We ran rev-vdW-DF2 on the Al3 Ir1 Ru2 Sc3 (10-10) surface in P-62m (17.6-Å-thick slab) and found that its work function is 3.55 eV.
When Br substituting for Cl (6-fold site) in Cl8 Fe1 Li6 in Fm-3m (doped with 6.25% bromine) is calculated with PBEsol+U+SOC, the net spin moment of the cell is 8.005 μB and the largest spin moment on one atom is 3.710 μB.
When Ta substituting for Nb (site 2 of 2) in Nb2C in Pnma (1 in 16) is calculated with HSE06 hybrid DFT, the substitution energy is -0.12 eV.
When the Sc1 Zn3 Zr2 (110) surface in P4/mmm (9.3-Å-thick slab) is calculated with PET-MAD-S 1.6 (machine-learned potential), the surface energy is 1.76 J/m².